Simulation summary

[PBE0-D3(BJ)//ωB97X-D3(BJ)] the gas-phase dissociation ZnMe(SMe) → ZnMe + SMe (remark: not checked against measurements): D_0 = 3.30 eV
[ωB97M-V//ωB97X-D3(BJ)] gas-phase dissociative ionization e⁻ + Rh(NH2)(chd) → Rh(chd) + NH2⁺ + 2 e⁻, chd: 1,3-cyclohexadiene (remark: not checked against measurements): thermodynamic threshold (T = 0 K) = 14.51 eV
[r²SCAN+rVV10] clean ruthenium (0001) surface, reaction HfCl4 → HfCl3* + Cl* at a full inhibitor layer of trichloro(propyl)silane (bound by Si(nPr)Cl3 → SiC3H7Cl* + 2 Cl*; 1.3 per nm²), less one molecule per cell,, 1.57 nm² periodic slab model (remark: not checked against measurements; the inhibitors move aside, over an unknown barrier): E(adsorbed products) − E(separated reactants) = -2.97 eV
[r²SCAN with HSE06 band edges] alpha-beryllium oxide, Ta substitutional on Be, dopant-favourable growth limit, (Δμ_Ta, Δμ_Be) = (0, -1.59) eV with respect to the elements (remark: not converged with the cell's size; an unsure finite-size correction; not checked against measurements): formation energy at the VBM for charge state +3 = -6.27 eV, formation energy at the VBM for charge state +2 = -2.89 eV, formation energy at the VBM for charge state -3 = 32.22 eV, formation energy at the VBM for charge state -4 = 41.63 eV, formation energy at the VBM for charge state -5 = 51.64 eV
[r²SCAN-D4/SMD//B3LYP-D4 with no outer waters and a literature proton hydration energy] aqueous half-reaction [Ru(CH3N5)(OH)(H2O)4]²⁺ + e⁻ ⇌ [Ru(CH2N5)(H2O)5]⁺, ligand, in any protonation state: 5-aminotetrazolate (remark: the same calculation in ωB97M-V/SMD missed its lab check; the method's mean absolute error on like measurements is 0.26 V): standard reduction potential E° versus the standard hydrogen electrode = -0.01 V
[RPBE ΔSCF on r²SCAN+rVV10 geometries] adsorbate-free Mo(110), Ta atom (in Cl4Ta; bonded to 4 Cl, and to 4 Mo of the surface) of the adsorbed product of the step TaCl5 → TaCl4* + Cl*, coverage = 0.89/nm2 (remark: its lab check passed, but had no case like this; its calibration, in a metal, may not carry over; the product may have lower forms; less sure for a transition metal in a compound): Ta 4f7/2 binding energy (referenced to the Fermi level, calibrated to one measured line) = 23.14 eV
[r²SCAN-D4//ωB97X-D3(BJ)] gas-phase ion-pair formation e⁻ + FeCp → Fe⁺ + Cp⁻ + e⁻ (remark: not checked against measurements; a ground state's spin is unsure): thermodynamic threshold (T = 0 K) = 8.95 eV
[RPBE + a wind-force scattering model] rhodium (Fm-3m, cubic), exchange of a solute Ni atom with a neighboring Rh vacancy, jump distance 2.69 Å, fractional displacement (0, 0.5, 0.5) (remark: the same calculation in r2SCAN missed its lab check; not relaxed in its magnetic state; the calculated sign isn't robust; its sign is often wrong in transition metals): wind effective charge–resistivity product K for current along the hop direction (negative if the atom is pushed with the electrons) = -13 μΩ cm